{"formula": "LiAu2", "sg": "P-3m1", "case": "+1.2% biaxial strain in the (0001) plane", "xc": "SevenNet-l3i5 (machine-learned potential)", "energy relative to the unstrained cell [meV/atom]": 3.421, "mean in-plane stress, positive in tension [GPa]": 2.606}
{"formula": "ordered Cd₀.₂₅Zn₀.₇₅S₀.₅Te₀.₅", "sg": "Cmm2", "case": "-2% biaxial strain in the (010) plane", "xc": "PET-MAD-S 1.6 (machine-learned potential)", "energy relative to the unstrained cell [meV/atom]": 5.878, "mean in-plane stress, positive in tension [GPa]": -1.863}
{"formula": "ScTaCl₈", "sg": "P2", "case": "+2% biaxial strain in the (001) plane, other dimensions held", "xc": "optB88-vdW", "energy relative to the unstrained cell [meV/atom]": 2.777, "mean in-plane stress, positive in tension [GPa]": 0.787}
{"formula": "Zr3Ag", "sg": "Pm-3m", "case": "-1.5% biaxial strain in the (001) plane", "xc": "MACE-MPA-0 (machine-learned potential)", "energy relative to the unstrained cell [meV/atom]": 1.652, "mean in-plane stress, positive in tension [GPa]": -0.874}
{"formula": "ordered In₀.₅Al₀.₅P₀.₅As₀.₅", "sg": "R3m", "case": "-0.5% biaxial strain in the (0001) plane", "xc": "SevenNet-l3i5 (machine-learned potential)", "energy relative to the unstrained cell [meV/atom]": 0.485, "mean in-plane stress, positive in tension [GPa]": -0.633}
{"formula": "ordered Ge₀.₁Si₀.₉", "sg": "R3m", "case": "-2.25% biaxial strain in the (0001) plane", "xc": "PET-OMAD-S (machine-learned potential)", "energy relative to the unstrained cell [meV/atom]": 12.50, "mean in-plane stress, positive in tension [GPa]": -4.506}
{"formula": "ordered W₀.₆Mo₀.₄", "sg": "Fmmm", "case": "-3.6% biaxial strain in the (100) plane", "xc": "PET-OMAD-S (machine-learned potential)", "energy relative to the unstrained cell [meV/atom]": 60.69, "mean in-plane stress, positive in tension [GPa]": -18.43}
{"formula": "ScInGaN₃", "sg": "P3m1", "case": "-0.8% biaxial strain in the (10-10) plane", "xc": "PBEsol", "energy relative to the unstrained cell [meV/atom]": 2.016, "mean in-plane stress, positive in tension [GPa]": -3.340}
{"formula": "MgBiVO₅", "sg": "P2₁/c", "case": "+2.4% biaxial strain in the (001) plane", "xc": "PET-OMat-S (machine-learned potential)", "energy relative to the unstrained cell [meV/atom]": 6.371, "mean in-plane stress, positive in tension [GPa]": 2.795}
{"formula": "Pb₃SnTe₄", "sg": "P4/mmm", "case": "-2.4% biaxial strain in the (001) plane", "xc": "PET-OMAD-S (machine-learned potential)", "energy relative to the unstrained cell [meV/atom]": 15.93, "mean in-plane stress, positive in tension [GPa]": -3.426}
{"formula": "niobium", "sg": "Im3̄m", "case": "+1% biaxial strain in the (001) plane", "xc": "MEAM (force field)", "energy relative to the unstrained cell [meV/atom]": 2.511, "mean in-plane stress, positive in tension [GPa]": 2.221}
{"formula": "Ce3Tl", "sg": "Pm-3m", "case": "+3% biaxial strain in the (001) plane", "xc": "SevenNet-0 (machine-learned potential)", "energy relative to the unstrained cell [meV/atom]": 6.420, "mean in-plane stress, positive in tension [GPa]": 0.881}